Computed values

| compound | symmetry | system | method | remark | result |
|---|---|---|---|---|---|
| IrO₂ | P4₂/mnm | molybdenum diffusion by exchange with a vacancy, Ir sublattice, paired with V_Ir, rich limits at the elemental references or the onset of spontaneous vacancy formation, other compounds not considered | r²SCAN | this method missed its lab check; a lower path may be missing; diffusion in real samples may be far faster | Ea for diffusion, equilibrium cv, Ir-rich 7.93 eV; Ea for diffusion, equilibrium cv, O-rich 5.08 eV |
| RhAl | Pm3̄m | lithium diffusion by exchange with a vacancy, Rh sublattice, paired with V_Rh, rich limits at the elemental references or the onset of spontaneous vacancy formation, other compounds not considered | optB86b-vdW on r²SCAN geometries | the same calculation in r2SCAN missed its lab check; an upper bound; diffusion in real samples may be far faster | Ea for diffusion, equilibrium cv, Rh-rich 5.00 eV; Ea for diffusion, equilibrium cv, Al-rich 3.27 eV |
| MoC | P6̄m2 | zirconium diffusion by exchange with a vacancy, Mo sublattice, paired with V_Mo, rich limits at the elemental references or the onset of spontaneous vacancy formation, other compounds not considered | RPBE on r²SCAN geometries | the same calculation in r2SCAN missed its lab check; diffusion in real samples may be far faster | Ea for diffusion, equilibrium cv, Mo-rich 8.05 eV; Ea for diffusion, equilibrium cv, C-rich 7.68 eV |
| NbSi₂ | P6₂22 | germanium diffusion by exchange with a vacancy, Si sublattice, paired with V_Si, rich limits at the elemental references or the onset of spontaneous vacancy formation, other compounds not considered | RPBE on r²SCAN geometries | the same calculation in r2SCAN missed its lab check; diffusion in real samples may be far faster | Ea for diffusion, equilibrium cv, Nb-rich 2.14 eV; Ea for diffusion, equilibrium cv, Si-rich 2.93 eV |
| TiC | Fm3̄m | gallium diffusion by exchange with a vacancy, C sublattice, paired with V_C, rich limits at the elemental references or the onset of spontaneous vacancy formation, other compounds not considered | RPBE on r²SCAN geometries | the same calculation in r2SCAN missed its lab check; diffusion in real samples may be far faster | Ea for diffusion, equilibrium cv, Ti-rich 2.35 eV; Ea for diffusion, equilibrium cv, C-rich 2.85 eV |
| HfC | Fm3̄m | molybdenum diffusion by exchange with a vacancy, Hf sublattice, paired with V_Hf, rich limits at the elemental references or the onset of spontaneous vacancy formation, other compounds not considered | PBEsol on r²SCAN geometries | the same calculation in r2SCAN missed its lab check; a lower path may be missing; diffusion in real samples may be far faster | Ea for diffusion, equilibrium cv, Hf-rich 13.32 eV; Ea for diffusion, equilibrium cv, C-rich 12.10 eV |
| Nb₂N | P3̄1m | scandium diffusion by exchange with a vacancy, Nb sublattice, paired with V_Nb, rich limits at the elemental references or the onset of spontaneous vacancy formation, other compounds not considered | PBEsol on r²SCAN geometries | the same calculation in r2SCAN missed its lab check; diffusion in real samples may be far faster | Ea for diffusion, equilibrium cv, Nb-rich 6.44 eV; Ea for diffusion, equilibrium cv, N-rich 4.83 eV |
| CuAl₂ | I4/mcm | potassium diffusion by exchange with a vacancy, Al sublattice, paired with V_Al, rich limits at the elemental references or the onset of spontaneous vacancy formation, other compounds not considered | RPBE on r²SCAN geometries | the same calculation in r2SCAN missed its lab check; diffusion in real samples may be far faster | Ea for diffusion, equilibrium cv, Cu-rich 1.48 eV; Ea for diffusion, equilibrium cv, Al-rich 1.71 eV |
| Au | Fm3̄m | potassium diffusion by exchange with a vacancy, replacing gold, with a gold-site vacancy as its partner | optB86b-vdW on r²SCAN geometries | the same calculation in r2SCAN missed its lab check on differences between solutes | diffusion activation energy at the equilibrium vacancy concentration 0.77 eV; activation energy of diffusion at a fixed vacancy concentration 0.16 eV |
| Ni₂Al₃ | P3̄m1 | copper diffusion by exchange with a vacancy, Al sublattice, paired with V_Al, rich limits at the elemental references or the onset of spontaneous vacancy formation, other compounds not considered | r²SCAN | this method missed its lab check; diffusion in real samples may be far faster | Ea for diffusion, equilibrium cv, Ni-rich 3.20 eV; Ea for diffusion, equilibrium cv, Al-rich 4.27 eV |
| Pd2Si | P-62m | Ag migration by the vacancy mechanism, on Pd's site, paired with a vacancy of Pd, rich limits set by the pure elements or spontaneous vacancies, ignoring other compounds | RPBE on r²SCAN geometries | the same calculation in r2SCAN missed its lab check; diffusion in real samples may be far faster | Ea for diffusion, equilibrium cv, Pd-rich 2.53 eV; Ea for diffusion, equilibrium cv, Si-rich 1.54 eV |
| Ti₂AlC | P6₃/mmc | platinum diffusion by exchange with a vacancy, replacing aluminum, with an aluminum-site vacancy as its partner | RPBE on r²SCAN geometries | the same calculation in r2SCAN missed its lab check; diffusion in real samples may be far faster | activation energy for diffusion including the vacancy formation energy relative to bulk aluminum 3.40 eV |